At the binary-encounter-Bethe (BEB) theory on G0W0 levels//ωB97X-D3(BJ) level, gaseous CoCp(C2Me2)(CO) (name: (2-butyne)(carbonyl)(cyclopentadienyl)cobalt) (remark: not checked against measurements) shows a ⟨σ_ion v⟩ for Maxwellian electrons at kT_e = 2 eV of 1.4e-15 m³/s, a ⟨σ_ion v⟩ for Maxwellian electrons at kT_e = 3 eV of 8.2e-15 m³/s, a ⟨σ_ion v⟩ for Maxwellian electrons at kT_e = 5 eV of 4.4e-14 m³/s and a ⟨σ_ion v⟩ for Maxwellian electrons at kT_e = 10 eV of 2.1e-13 m³/s. According to binary-encounter-Bethe (BEB) theory on G0W0 levels//ωB97X-D3(BJ), gaseous BeF (name: beryllium monofluoride) (remark: not checked against measurements) has a ⟨σ_ion v⟩ for Maxwellian electrons at kT_e = 2 eV of 1.5e-16 m³/s, a ⟨σ_ion v⟩ for Maxwellian electrons at kT_e = 3 eV of 9.6e-16 m³/s, a ⟨σ_ion v⟩ for Maxwellian electrons at kT_e = 5 eV of 5.1e-15 m³/s and a ⟨σ_ion v⟩ for Maxwellian electrons at kT_e = 10 eV of 2.3e-14 m³/s. According to binary-encounter-Bethe (BEB) theory on G0W0 levels//ωB97X-D3(BJ), gaseous Cu(OiPr) (name: isopropoxocopper) (remark: not checked against measurements) has a ⟨σ_ion v⟩ for Maxwellian electrons at kT_e = 2 eV of 4.4e-16 m³/s, a ⟨σ_ion v⟩ for Maxwellian electrons at kT_e = 3 eV of 3.2e-15 m³/s, a ⟨σ_ion v⟩ for Maxwellian electrons at kT_e = 5 eV of 1.9e-14 m³/s and a ⟨σ_ion v⟩ for Maxwellian electrons at kT_e = 10 eV of 9.8e-14 m³/s. At the binary-encounter-Bethe (BEB) theory on G0W0 levels//ωB97X-D3(BJ) level, gaseous SiH3(OSiMe3) (name: (trimethylsiloxy)silane) (remark: not checked against measurements) shows a ⟨σ_ion v⟩ for Maxwellian electrons at kT_e = 2 eV of 2.9e-16 m³/s, a ⟨σ_ion v⟩ for Maxwellian electrons at kT_e = 3 eV of 2.9e-15 m³/s, a ⟨σ_ion v⟩ for Maxwellian electrons at kT_e = 5 eV of 2.2e-14 m³/s and a ⟨σ_ion v⟩ for Maxwellian electrons at kT_e = 10 eV of 1.2e-13 m³/s.